Task: estimate the rev-vdW-DF2 result for the band of the rock of CH3 bonded to C (mixed with the C-C stretch of CH3 bonded to C; rock of CH3 bonded to N; the 2nd highest in wavenumber of 4 such; 5 modes per cell) at the reacting site after the step Hf(NEtMe)4 → Hf(NEtMe)3* + NEtMe* on clean p(2×2)-reconstructed Si(100) surface with asymmetric dimers (1.2 nm² cell) (remark: the product may have lower forms).
Answer: harmonic wavenumber (intensity-weighted mean) 1060 cm-1

Q: What does r2SCAN+rVV10 give for the band of the O-H stretch of OH bonded to Hf (one mode per cell) at the reacting site before the step O-H* + HfBr4 → O-HfBr3* + HBr on hydroxylated m-HfO2(-111) with 2.3 terminal and 2.3 bridging OH groups per nm² (1.3 nm² cell) (remark: such values missed their lab check in r2SCAN+rVV10)?
A: The harmonic wavenumber is 3809 cm-1, the anharmonic wavenumber (Morse estimate) is 3623 cm-1 and the harmonic wavenumber with D in place of H is 2772 cm-1.

Q: What does HSE06 at r2SCAN's lattice give for nitrogen on the oxygen site next to interstitial lithium (N_O–Li_i) in α-quartz silicon dioxide (charge +1, C1 symmetry, local vibrational mode: the only one, in a phonon gap) (remark: its lab check passed, but had no case like this)?
A: The harmonic wavenumber is 1004 cm-1.

Task: estimate the r2SCAN result for Mg on Si's site next to Si on N's site in β-Si3N4 (P63/m) (charge -2, C1 but nearly Cs symmetry, local vibrational mode: the 3rd highest of 4 found about its light atoms, mostly of atoms other than the defect's Mg) (remark: further local modes may be missing; may lie within the host's longitudinal optical band).
Answer: harmonic wavenumber 1180 cm-1